DFT results

r2SCAN+rVV10 predicts that the reaction La-O + H2S → La-SH + H-O of one molecule with one La-O bond in non-crystalline La2Si2O7 (representative La–O bond of 2.43 Å, attacked La 6-coordinated by O, leaving O bonded to 1 Si and 2 La at 116° and 136° to the bond, product state) (remark: a learned potential made the glass; other bonds change too; the attacked bond doesn't fully break) has a distance between the attacked La and the leaving O of 2.82 Å, a distance between the attacked La and the S of the molecule of 3.27 Å, a distance between the attacking molecule's sulfur and the transferring hydrogen of 1.84 Å and an interatomic distance between the departing O and the migrating H of 1.07 Å.